According to PBEsol, tetragonal Ba1 Hf1 O6 Sn1 Sr1 [P4_2/mmc, no. 131] has a frequency of the lowest Γ-point optical mode (negative values denote imaginary frequencies) of -130.1 cm⁻¹. At the PET-MAD-S 1.6 (machine-learned potential) level, B1 MgS shows a polycrystalline longitudinal sound velocity of 7.663 km/s, a speed of sound (shear waves, polycrystal) of 4.572 km/s and a Debye temperature (elastic) of 578.7 K. At the PBE+D3(BJ) level, cubic Cu1 Mg1 Sn1 [F-43m, no. 216] shows a B_0 of 67 GPa. According to PBEsol, rock salt MgSe (remark: without LO-TO splitting) has a highest optical phonon frequency at Γ of 191 cm⁻¹. At the PBE level, monoclinic O8 Pb1 Ru3 [C2/m, no. 12] (-3% uniaxial strain along [001]) shows a density of electronic states g(E) within roughly 0.4 eV on either side of the Fermi level of 0.586 states/eV per atom, a strain energy per atom of 3.031 meV per atom and a uniaxial stress (tension positive) of -2.724 GPa. At the PBEsol level, monoclinic ordered Cd0.5Hg0.5S [Cm, no. 8] (remark: doubtful: the gap is so narrow that the bands may be crossed or inverted) shows a calculated lowest direct bandgap of 0.138 eV. According to PBE, antifluorite Ca2Ge (+4.5% biaxial strain in the (001) plane) has a D_calc of 2.510 g/cm³, a mean nearest-neighbor separation of 3.204 Å, a shortest bond length from Ca to its first coordination sphere of 3.204 Å, a longest Ca bond length in the first coordination shell of 3.204 Å and an ε_⊥ (normal to the (001) plane) of -1.179 %. According to PET-MAD-S 1.6 (machine-learned potential), ZrNbRu2Si2 [Pm] (+2% uniaxial strain along [100]) has a strain energy per atom of 4.557 meV per atom and a uniaxial stress (tension positive) of 4.784 GPa.